Computed values

According to r2SCAN, a Re_{Ti} center in TiS [P-6m2, no. 187] (1-in-18 replacement) has a lattice constant a of 3.262 Å, a lattice constant c of 3.199 Å, a mean distance from the doped site to its 6 nearest neighbours of 2.479 Å and a change in volume per atom of -0.601 %. According to r2SCAN, Ca2Pd3Sb [P63/mmc, no. 194] has a lattice constant a of 5.640 Å, a lattice constant c of 8.747 Å, a density of 7.184 g/cm³, a mean distance to the nearest neighbour of 2.884 Å and a shortest distance between two atoms of 2.742 Å. According to r2SCAN, Th3Pt4 [R-3, no. 148] has a lattice constant a of 13.80 Å and a lattice constant c of 5.784 Å. At the r2SCAN+D3(BJ) level, TiSSe [Cmc21] shows a lattice constant a of 3.468 Å, a lattice constant b of 5.996 Å, a lattice constant c of 11.97 Å, a density of 4.242 g/cm³, a mean distance to the nearest neighbour of 2.454 Å and a mean distance from Ti to its 6 nearest neighbours of 2.481 Å. According to r2SCAN, FeCo3B4 [Pm, no. 6] has a lattice constant a of 3.922 Å, a lattice constant b of 3.012 Å and a lattice constant c of 5.199 Å. At the r2SCAN level, Ir substituting for W in hexagonal WSi2 [P6222] (1 in 9) shows a lattice constant a of 4.589 Å, a lattice constant c of 6.611 Å, a mean distance from the doped site to its 10 nearest neighbours of 2.630 Å and a change in volume per atom of 0.767 %. According to r2SCAN, a Zn_{Al} center (site 3 of 3) in Cu4Al3 [R3m, no. 160] (x_Zn = 16.7%) has a lattice constant a of 2.706 Å, a lattice constant c of 43.23 Å, a mean distance from the doped site to its 12 nearest neighbours of 2.637 Å and a change in volume per atom of -0.797 %. According to r2SCAN, an Au_{Zn} center in ilmenite-type ZnSiO3 [R-3, no. 148] (1-in-8 replacement) has a lattice constant a of 4.766 Å, a lattice constant c of 14.04 Å, a mean distance from the doped site to its 3 nearest neighbours of 2.146 Å and a change in volume per atom of 2.723 %. At the HSE06 level, zinc-blende LiCl shows a lattice constant a of 5.480 Å, a density of 1.711 g/cm³, a mean distance to the nearest neighbour of 2.373 Å and a shortest distance between two atoms of 2.373 Å. Experiment gives LiCl (Fm-3m) a density of 2.068 g/cm³ (single crystal, 295 K). At the r2SCAN level, a Ti_{Mo} center (8-fold site) in Ta4W2Mo3 [P-3m1, no. 164] (1-in-12 replacement) shows a lattice constant a of 4.539 Å, a lattice constant c of 8.389 Å, a mean distance from the doped site to its 8 nearest neighbours of 2.808 Å and a change in volume per atom of 0.234 %. According to r2SCAN, a Sb_{Si} center in LiNi2Si [Fm-3m, no. 225] (1-in-8 replacement) has a lattice constant a of 5.546 Å, a mean distance from the doped site to its 8 nearest neighbours of 2.529 Å and a change in volume per atom of 3.365 %. According to r2SCAN, a Ge_{P} center in RbZnP [P63/mmc, no. 194] (1-in-18 replacement) has a lattice constant a of 4.085 Å, a lattice constant c of 10.92 Å, a mean distance from the doped site to its 3 nearest neighbours of 2.409 Å and a change in volume per atom of 0.723 %. According to r2SCAN, W3GaAl3Ge2 [C2, no. 5] has a lattice constant a of 4.829 Å, a lattice constant b of 8.358 Å and a lattice constant c of 6.673 Å. According to r2SCAN, a B_{C} center in CaFeCoC2 [I-4m2, no. 119] (x_B = 10%) has a lattice constant a of 3.423 Å, a lattice constant c of 9.899 Å, a mean distance from the doped site to its 4 nearest neighbours of 1.957 Å and a change in volume per atom of 0.892 %. According to r2SCAN, Ge substituting for P in AlPO4 [Cmcm] (1 in 8) has a lattice constant a of 5.135 Å, a lattice constant b of 7.630 Å, a lattice constant c of 5.974 Å, a mean distance from the doped site to its 4 nearest neighbours of 1.730 Å and a change in volume per atom of 0.961 %. According to r2SCAN, ordered Ba0.5Ca0.5AgAs [P-3m1, no. 164] has a lattice constant a of 4.550 Å and a lattice constant c of 8.316 Å. At the r2SCAN level, a Bi_{Ti} center in TiMoSi3C5 [P3m1, no. 156] (1-in-4 replacement) shows a lattice constant a of 3.136 Å, a lattice constant c of 13.67 Å, a mean distance from the doped site to its 4 nearest neighbours of 2.353 Å and a change in volume per atom of 2.111 %. According to r2SCAN, Cu substituting for Si in Mg2SiO4 [Fd-3m] (1 in 8) has a lattice constant a of 8.096 Å, a mean distance from the doped site to its 4 nearest neighbours of 1.832 Å and a change in volume per atom of 1.298 %. At the r2SCAN level, Cu2CdSiS2Se2 [Fmm2, no. 42] shows a lattice constant a of 7.890 Å, a lattice constant b of 7.928 Å and a lattice constant c of 10.58 Å. According to r2SCAN, a Bi_{Ge} center in GeSi6C [Amm2, no. 38] (1-in-4 replacement) has a lattice constant a of 3.714 Å, a lattice constant b of 7.472 Å, a lattice constant c of 10.44 Å, a mean distance from the doped site to its 4 nearest neighbours of 2.561 Å and a change in volume per atom of 2.272 %. According to HSE06, a Ta_{Cr} center in K2MgH4Cr2O10 [P-1, no. 2] (1-in-6 replacement) has a lattice constant a of 5.713 Å, a lattice constant b of 6.508 Å, a lattice constant c of 7.700 Å, a mean distance from the doped site to its 4 nearest neighbours of 1.855 Å and a change in volume per atom of 1.801 %. According to r2SCAN, a Ge_{As} center in ordered Ga0.25Al0.75P0.5As0.5 [Amm2, no. 38] (1-in-8 replacement) has a lattice constant a of 3.912 Å, a lattice constant b of 7.884 Å, a lattice constant c of 11.24 Å, a mean distance from the doped site to its 4 nearest neighbours of 2.451 Å and a change in volume per atom of 0.289 %. At the HSE06 level, Ba2Ag2S2Se [C2/m, no. 12] shows a lattice constant a of 15.08 Å, a lattice constant b of 4.454 Å, a lattice constant c of 6.308 Å, a density of 5.175 g/cm³, a mean distance to the nearest neighbour of 2.730 Å and a β of the conventional cell of 106.3 °. According to r2SCAN, an O_{N} center in Zn4P6N12Se [I-43m, no. 217] (1-in-24 replacement) has a lattice constant a of 8.257 Å, a mean distance from the doped site to its 2 nearest neighbours of 1.656 Å and a change in volume per atom of 1.141 %. According to r2SCAN, a Ge_{Al} center (site 2 of 2) in In4Al2NP5 [Pm, no. 6] (1-in-4 replacement) has a lattice constant a of 6.877 Å, a lattice constant b of 3.984 Å, a lattice constant c of 9.723 Å, a mean distance from the doped site to its 4 nearest neighbours of 2.406 Å and a change in volume per atom of 0.671 %. At the PBEsol level, CoPt2Ni2 [I4mm, no. 107] shows a lattice constant a of 2.647 Å and a lattice constant c of 17.73 Å. According to PBEsol, Ba2SiSe5 [Cm, no. 8] has a lattice constant a of 8.533 Å, a lattice constant b of 10.37 Å, a lattice constant c of 6.835 Å, a density of 4.873 g/cm³, a mean distance to the nearest neighbour of 2.541 Å and a β of the conventional cell of 128.2 °. According to r2SCAN, a Se_{Bi} center in hexagonal K3Bi [P63/mmc, no. 194] (1-in-6 replacement) has a lattice constant a of 6.146 Å, a lattice constant c of 10.96 Å, a mean distance from the doped site to its 11 nearest neighbours of 3.838 Å and a change in volume per atom of -0.845 %. According to r2SCAN, a Mn_{Ga} center in Ti2GaC MAX phase [P63/mmc, no. 194] (1-in-8 replacement) has a lattice constant a of 3.059 Å, a lattice constant c of 13.49 Å, a mean distance from the doped site to its 12 nearest neighbours of 2.961 Å and a change in volume per atom of 0.395 %. According to PBEsol, Zr substituting for Mo in VMoO5 [P4/n] (1 in 4) has a lattice constant a of 6.622 Å, a lattice constant c of 4.438 Å, a mean distance from the doped site to its 4 nearest neighbours of 1.948 Å and a change in volume per atom of 1.456 %. According to r2SCAN, a Zn_{Ag} center (site 1 of 3) in Ag2SnTe3 [Fdd2, no. 43] (1-in-8 replacement) has a lattice constant a of 9.166 Å, a lattice constant b of 27.36 Å, a lattice constant c of 12.86 Å, a mean distance from the doped site to its 4 nearest neighbours of 2.693 Å and a change in volume per atom of -0.011 %. At the r2SCAN level, a Cu_{Co} center (next to 8 Co, 2 Ta and 2 Ti) in Ti2TaCo7Pt2 [P2/m, no. 10] (1-in-14 replacement) shows a lattice constant a of 5.274 Å, a lattice constant b of 3.612 Å, a lattice constant c of 8.304 Å, a mean distance from the doped site to its 12 nearest neighbours of 2.576 Å and a change in volume per atom of 2.568 %.